the reaction Si3H8* + F* → SiH3SiH2SiH2* + HF* on Si-terminated C54-TiSi2(111) | harmonic transition-state theory on optB88-vdW//rev-vdW-DF2 (remark: the same calculation in rev-vdW-DF2 missed its lab check on barriers) | log10 of the forward rate constant in s⁻¹ (200 °C, per site at unit coverages) -3.4 | log10 of the forward rate constant in s⁻¹ (300 °C, per site at unit coverages) -0.5 | log10 of the forward rate constant in s⁻¹ (400 °C, per site at unit coverages) 1.4 | log10 of the backward rate constant in s⁻¹ (300 °C, per site at unit coverages) 6.7
polar orthorhombic ZrO2 (space group 29) with a cation-site Te fraction of 3.12%, stress-free, one quasi-random Zr31TeO64 cell, uniform polarization reversal with oxygen crossing the cation planes, through Pbcm | r²SCAN+rVV10 (remark: this method missed its lab check; real films switch at far lower fields) | intrinsic coercive field from the path's steepest slope (forward) 14.3 MV/cm | intrinsic coercive field from the path's steepest slope (backward) 15.1 MV/cm
InGaZnO4 in the amorphous phase, O atom (neighbours Ga at 1.81 Å (which has 4 O), Zn at 1.93 Å (4 O), Zn at 2.00 Å (4 O)), defect-free, quenched sample 7, 1 eV broadening, energy scale calibrated to ZnO's measured peak | LAK with a full core hole on r²SCAN geometries (remark: not checked against measurements; a learned potential made the glass) | peak cross-section of the O K-edge absorption (1st of 2 peaks) 1.18 Mb | peak cross-section of the O K-edge absorption (2nd of 2 peaks) 0.40 Mb
atomic O adsorbed on bare anatase TiO2(101), coverage 0.86 per nm² | ωB97M-V//r²SCAN+rVV10 (remark: not checked against measurements) | adsorption energy (negative if bound) -1.87 eV | adsorption energy (against half a free O2 molecule) 0.81 eV
bare TiN(100) vs. amorphous HfO2 (6.7 OH nm⁻²), initial uptake of tetrakis(dimethylamido)hafnium after the inhibitor acetylacetone (enol) (100 Pa; a layer with a one-molecule gap in each cell wherever it stays), precursor at 10 Pa | transition-state theory on rev-vdW-DF2//r²SCAN+rVV10 (no better than guessing on published processes) (remark: this method missed its lab check on sticking probabilities; first steps on ideal surfaces, not a film's selectivity; one patch of a glass that a learned potential made; the limits are for a further step that takes 1 s or no time; this approach missed its lab check on selectivity; uptake on HfO2 is rough; uptake on TiN(100) may be too low) | lower limit of log10 of the uptake rate on TiN(100) over that on HfO2 (150 °C) -16.0 | lower limit of log10 of the uptake rate on TiN(100) over that on HfO2 (250 °C) -14.8 | upper limit of log10 of the uptake rate on TiN(100) over that on HfO2 (150 °C) -6.5 | upper limit of log10 of the uptake rate on TiN(100) over that on HfO2 (250 °C) -5.4
NiF2 (110) surface, reaction Ni* + 2 F* + 2 Sn(acac)2(g) → Ni vacancy + Ni(acac)2(g) + 2 SnF(acac)(g) at a top Ni atom (originally bonded to 5 F), 1.20 nm² cell | HSE06-D3(BJ)//r²SCAN+rVV10 (remark: r2SCAN+rVV10 missed its lab check on which materials etch; another spin state is close in energy) | overall reaction energy per atom removed 3.20 eV
bare TiN(100), C atom (bonded to H and 2 C; one of 5 alike) of intact adsorbed PhSH, coverage 0.86 per nm² | r²SCAN ΔSCF on r²SCAN+rVV10 geometries (remark: its lab check passed, but had no case like this) | core-level C 1s binding energy (from the Fermi level, calibrated to one measured line) 285.04 eV
silanol-terminated alpha-quartz SiO2(0001) (9.7 OH nm⁻², all geminal), ordered monolayer of the silanetriol C12H28O3Si (O-H* + R-Si(OH)3 → O-Si(OH)2R* + H2O, R = dodecyl), 4.87 molecules per nm², 1 per cell | rev-vdW-DF2 (remark: the silanes aren't cross-linked; includes a rearrangement of the surface) | number of gauche bonds in the tails 0 per cell | mean number of bonds to the surface 1 per molecule | bond length from the molecule's Si to the surface's O 1.63 Å